Computed values

F$_2$O$_6$P$_2$Ti (P$\bar{3}$m1) | LDA (remark: doubtful) | hole eff. mass (directional harmonic avg.): 1.897 mₑ
AlGa$_2$N$_4$P$_2$Sc$_3$ (Cm) | r²SCAN | hole eff. mass (directional harmonic avg.): 1.702 mₑ
magnesium lead selenide (MgPb$_4$Se$_5$) (C2/m) | optPBE-vdW | hole eff. mass (directional harmonic avg.): 0.185 mₑ
CsF$_6$H$_3$Tl$_2$ (C2/m) | HSE06 (remark: doubtful) | hole eff. mass (directional harmonic avg.): 2.521 mₑ
Co$_4$GeSi$_3$V$_4$ (P$\bar{4}$3m) | PBEsol (remark: doubtful) | hole eff. mass (directional harmonic avg.): 0.684 mₑ
zircon-type AsO$_4$Sc | TASK | hole eff. mass (directional harmonic avg.): 2.594 mₑ
Ca$_2$Cl$_2$Te (P$\bar{3}$m1) | LDA | hole eff. mass (directional harmonic avg.): 0.562 mₑ | modulus of rigidity (Hill average): 20.62 GPa | Hill Young's modulus E$_H$: 53.92 GPa | stiffness matrix element C11: 69.56 GPa | stiffness matrix element C12: 34.19 GPa
AlGa$_6$InSe$_4$Te$_4$ (P1) | TM | hole eff. mass (directional harmonic avg.): 0.337 mₑ